| crystal | space group | case | theory | remark | result |
|---|---|---|---|---|---|
| In3Y2LaSe6 | C2/m, monoclinic | - | DFT-PBEsol | - | atomic volume 28 A^3/atom |
| AgNi3C | Pm-3m, cubic | - | DFT-PBEsol | - | atomic volume 11 A^3/atom |
| Rh2MoO6 | P42/mnm | (001) surface, 9.0 Å film | DFT-HSE06 | - | valence band maximum below the vacuum level 4.4 eV |
| HfTl2Se3 (010) surface | P2_1/m, monoclinic | 7.9 Å slab | DFT-HSE06 | - | computed band gap Eg 2.7 eV |
| MgY2HfO6 | P21/c | neutral O vacancy (site 3 of 3), 40-atom cell, from the pure elements | DFT-r2SCAN | - | defect formation energy 7.2 eV |
| L12 Tl3Yb (111) surface | - | 5.4 Å slab | MVS | doubtful | DOS near EF (about ±0.2 eV) 0.375 states/eV per atom |
| CoRu3 (10-10) surface | P6_3/mmc, hexagonal | 13.7 Å slab | DFT-r2SCAN | doubtful | E_vac − EF 4.8 eV |
| CaNaP (110) surface | F-43m, cubic | 4.7 Å slab | DFT-PBEsol | - | electron affinity (EA) 2.4 eV |
| Re2SeTe3 | P-1 | neutral Re interstitial, 36-atom cell, from the pure elements | r2SCAN+rVV10 | - | defect formation energy 4.5 eV |
| ordered GaP0.5Sb0.5 | P1, triclinic | - | r2SCAN+D3(BJ) | - | computed widest DOS gap near the Fermi level EF 0.440 eV; computed E_LUMO − E_HOMO 0.440 eV |
| Ca4S3 | R-3m | (10-11) surface, 3.4 Å film | DFT-HSE06 | doubtful: it includes the strain energy of another functional's geometry | surface formation energy 0.7 J/m^2 |
| SnZrScC | P-6m2, hexagonal | P_{C}, on 1 of 8 sublattice sites | rMS-RPBEl | doubtful: it includes the strain energy of another functional's geometry | energy of substitution -0.4 eV |
| CuSnBaSe3 | - | thin (001)-oriented layer, thickness ≈ 9 Å, indices referred to the ordered cell, Te substituted for the outermost Se | DFT-HSE06 | - | computed band gap Eg 0.0 eV |
| ThAsS | P4/nmm | (101) surface, 14.3 Å film | SG4 | - | E_vac − EF 3.8 eV |
| Mn4UP2 (001) surface | P4_2/mnm, tetragonal | 8.9 Å slab | DFT-r2SCAN | doubtful: it includes the strain energy of another functional's geometry | surface formation energy 2.8 J/m^2 |
| Ag3Au4 (010) surface | Immm, orthorhombic | 10.2 Å slab | DFT-r2SCAN | - | DOS near EF (about ±0.2 eV) 0.260 states/eV per atom |
| ordered Ba0.5Sr0.5O | P4/mmm, tetragonal | - | DFT (LDA) | - | G_VRH 48.72 GPa; Hill-averaged Young's modulus 124.4 GPa; elastic stiffness constant C11 154.6 GPa; elastic stiffness constant C12 71.48 GPa; elastic stiffness constant C13 52.28 GPa; elastic stiffness constant C33 175.4 GPa |
| AlGeTe3 | - | neutral Va_{Al} in a sheet, 40 atoms per supercell, pure elements as reference | r2SCAN+D3(BJ) | doubtful: it includes the strain energy of another functional's geometry | defect formation energy 3.5 eV |
| SnNi2U2 (100) surface | P4/mbm, tetragonal | 6.7 Å slab | DFT-HSE06 | - | E_vac − EF 3.4 eV |
| Zn8Hf3Sc | P3m1, trigonal | neutral Va_{Zn} (site 2 of 4), 36 atoms per supercell, pure elements as reference | DFT-HSE06 | doubtful: it includes the strain energy of another functional's geometry | defect formation energy 2.0 eV |
| Al2CuNi (11-20) surface | R3m, rhombohedral | 4.1 Å slab | SOGGA | - | DOS near EF (about ±0.2 eV) 0.716 states/eV per atom |
| Zr4N3 | P-1, triclinic | C_{N} (site 1 of 2), on 1 of 12 sublattice sites | DFT-PBEsol | - | energy of substitution 1.8 eV |
| hafnium disilicide | C2/c, monoclinic | Al_{Hf}, on 1 of 10 sublattice sites | DFT-r2SCAN | - | unit-cell edge length a 3.656 Å; cell parameter along the b axis 14.69 Å; cell parameter along the c axis 3.625 Å; average bond length at the dopant site (10 nearest neighbors) 2.768 Å; relative variation of the volume per atom 0.253 % |
| Ga2S2Te | I4_1md, tetragonal | C_{Ga}, on 1 of 16 sublattice sites | DFT-PBEsol | - | total magnetic moment per cell 1 Bohr magnetons; largest single-site spin moment (m_max) 0.224 Bohr magnetons |